## single Cl-for-O substitution in an amorphous oxide with cation composition In:Ga:Zn = 5:1:3, averaged over sites
DFT-HSE06 results
remark: a learned potential made the glass; not checked against measurements; the sites that gave a value needn't be typical
reaction energy of filling the O vacancy (negative if favourable) (from ½Cl2, charge 0 when empty and +1 when filled, Fermi level at the conduction band minimum): -1.40 eV
reaction energy of filling the O vacancy (negative if favourable) (from ½Cl2, charge +2 when empty and +1 when filled, Fermi level at the conduction band minimum): -0.91 eV